WRe₂O₈ (#164) | r²SCAN+rVV10 (remark: doubtful) | mean bond length between the Re site and its 4 nearest neighbours: 1.776 Å